With r2SCAN on HSE06 geometries, we obtain for the (N(O) + Al(In)) complex in bixbyite In2O3 (charge +2, spin 1/2, on the In site with 6 O at a mean 2.19 Å, about C1 symmetry, nucleus: In with 5 O at 2.10 to 2.17 Å, 3.04 Å from the atom with the most spin) (remark: the isotropic part lacks core polarization) an isotropic hyperfine coupling constant a_iso for ¹¹⁵In of -23.6 MHz and a b(¹¹⁵In) (A∥ = a + 2b) of 4.10 MHz. Calculations on the In(P) defect in InP (charge -1, spin 1/2, about Cs symmetry, nucleus: In with 3 P at 2.54 to 2.56 Å and 1 In at 2.79 Å, 2.79 Å from the atom with the most spin) with r2SCAN on HSE06 geometries (remark: the isotropic part lacks core polarization; in a test radical the isotropic part was over 25% off the all-electron value) yield an isotropic hyperfine coupling constant a_iso for ¹¹⁵In of 907 MHz and a b(¹¹⁵In) (A∥ = a + 2b) of 105 MHz.